When a Si atom (bonded to H and 3 Cl) of intact adsorbed SiHCl3 on Rh(111) (clean surface) (adsorbed at a surface density of 1.01 × 10¹⁴ per cm²) is calculated with RPBE ΔSCF on r2SCAN+rVV10 geometries (remark: not checked against measurements; at best metastable, as a reacted form is lower), the core-level Si 2p3/2 binding-energy shift (relative to Si bonded to H and 3 Cl in gaseous SiHCl3, after adding the adsorbate-free surface's work function) is -1.51 eV.
We ran r²SCAN on InAs (space group No. 216) (under uniaxial tension along [210], all other stress components relaxed) and found that its distance between the In-As neighbours that the load stretches most (at 25% tensile strain) is 2.884 Å, its distance between the In-As neighbours that the load stretches most (at 26.2% tensile strain) is 2.893 Å and its distance between the In-As neighbours that the load stretches most (at 27.5% tensile strain) is 2.891 Å.
When the ligand transfer F* + SiCl3(CH3) → Cl* + SiFCl2(CH3), which hands Cl to a top Sc atom (originally bonded to 5 F) on five-coordinate site of ScF₃(100) (1.62 nm^2 surface supercell) is calculated with r2SCAN+rVV10 (remark: this method missed its lab check on barriers; a more strongly bound state lies off this path; the barrier may be largely the molecule's release from another site), the overall barrier (largest rise from any state to a later one, desorption included) is 0.53 eV.
We ran HSE06-D3(BJ)//r2SCAN+rVV10 on the reaction Zn(CH3)2(g) → ZnCH3* + CH3* (dissociative adsorption; ZnCH3 goes to the As atom and CH3 to the Ga atom) at two bonded surface atoms (bare Ga and bare As) on clean GaAs(111)A-2×2 (1.66 nm² cell) (remark: r2SCAN+rVV10 missed its lab check on barriers; a lower path may exist) and found that its activation barrier (from the adsorbed state) is 0.15 eV, its transition-state energy (relative to the separated reactants) is -0.44 eV, its reverse barrier is 1.43 eV and its overall barrier (largest rise from any state to a later one) is 0.15 eV.
When SiH3(NMe2) adsorbed on bare 4H-SiC(11-20) (adsorbed as the whole molecule, 0.93 per square nanometre) is calculated with r2SCAN+rVV10 (remark: at best metastable, as a reacted form is lower in r2SCAN+rVV10), the deformation energy of the surface is 0.33 eV, the deformation energy of the adsorbate is 0.48 eV, the interaction energy of the deformed adsorbate and surface is -2.57 eV and the nonlocal dispersion term of the adsorption energy is -0.45 eV.
When an O atom (bonded to 1 In and 2 Ga; to 1 In and 3 Ga without the defect; 2.88 Å from the defect) at interstitial H (charge +1; as a hydroxyl; nearest metals Ga at 2.5 Å, In at 2.6 Å, Ga at 2.6 Å, Ga at 2.7 Å and In at 2.8 Å) in amorphous In-Ga oxide (In:Ga = 1:5) is calculated with HSE06 on r2SCAN geometries (remark: such values missed their lab check; a learned potential made the glass), the quadrupole coupling C_Q of ¹⁷O is 3.66 MHz.
We ran r2SCAN ΔSCF on r2SCAN+rVV10 geometries on a Ga atom (in C4H10Ga; bonded to 2 C, and to 2 O of the surface) of the adsorbed product of the step O-H* + GaEt3 → O-GaEt2* + C2H6 on (-111)-oriented monoclinic HfO₂ after surface hydroxylation (2.3 × 10¹⁴ terminal and 2.3 × 10¹⁴ bridging OH groups/cm²) (adsorbed at a surface density of 0.76 × 10¹⁴ per cm²) (remark: not checked against measurements; the product may have lower forms) and found that its core-level Ga 2p3/2 binding-energy shift (relative to Ga bonded to 3 C in gaseous GaEt3) is -0.99 eV, its initial-state part of the Ga 2p3/2 shift (relative to Ga bonded to 3 C in gaseous GaEt3) is -0.10 eV and its final-state (screening) part of the Ga 2p3/2 shift (relative to Ga bonded to 3 C in gaseous GaEt3) is -0.89 eV.
We ran RPBE + harmonic transition-state theory on rescaled rev-vdW-DF2 geometries and vibrations on the outward F diffusion step at the RuAl(110) surface terminated by Al and Ru (least tightly bound of 4 adsorbed F per cell (5.3 per nm²), returning to its most stable surface site from its most stable site up to 2.15 Å below, with the others kept on the surface) (remark: not checked against measurements; almost no barrier, so only a formal rate) and found that its log10 of the rate constant in s⁻¹ (200 °C) is 12.9, its log10 of the rate constant in s⁻¹ (300 °C) is 12.9 and its log10 of the rate constant in s⁻¹ (400 °C) is 12.9.
When a singly coordinated O with a dangling bond, bonded to one Si, near the SiO₂/Si(001) interface, interface model 3 (5.3 Å into the amorphous SiO2 from interface 1, total charge 0, reaction: O-H → bare O + H on a nearby anion) is calculated with r2SCAN + transition-state theory with a kT/h prefactor (remark: one path at one site in one model; not checked against measurements), the log10 of the zero-point-corrected forward rate per second (at 125 °C) is -22.5, the log10 of the zero-point-corrected forward rate per second (at 400 °C) is -7.8, the log10 of the zero-point-corrected reverse rate per second (at 125 °C) is 8.4 and the log10 of the zero-point-corrected reverse rate per second (at 400 °C) is 10.5.
We ran HSE06-D3(BJ)//r2SCAN+rVV10 on the reaction N-AlMeCl* + NH2 → N-AlMe(NH2)* + Cl (ligand's substitution by a radical; following N-H* + AlMe2Cl → N-AlMeCl* + CH4; the grafted Al is bonded to one N and one NH2 of the surface) on AlN(10-10) slab whose top Al atoms each carry one NH₂ and whose top N atoms each carry one H (slab area 0.93 nm² per cell) (remark: not checked against measurements) and found that its activation barrier (from the adsorbed state) is 0.73 eV, its transition-state energy (relative to the separated reactants) is 0.53 eV, its reverse barrier (from the adsorbed products) is 1.00 eV and its overall barrier (largest rise from any state to a later one, desorption included) is 1.28 eV.
When F on O's site next to Zr on Si's site in alpha-quartz SiO2 (space group P3221) (charge 0, spin 1/2, about C1 symmetry, nucleus: Si with 3 O at 1.61 to 1.62 Å and 1 F at 1.69 Å, 3.01 Å from the atom with the most spin) is calculated with DD-PBE0 on HSE06 geometries (remark: this charge is never the stable one), the net spin on the atom (in its Voronoi cell) is 0.167 electrons.
When a substitutional As impurity at the Al site in corundum (Al₂O₃) (N↑ − N↓ equivalent to 1 μB at q = -3 and 0 μB at q = -4, higher-lying local minimum at q = -4) is calculated with DD-r2SCAN (remark: one charge is never the lowest (negative U); an unsure charge correction; such values missed their lab check), the emission width at 0 K (hole capture at charge -4) is 0.71 eV.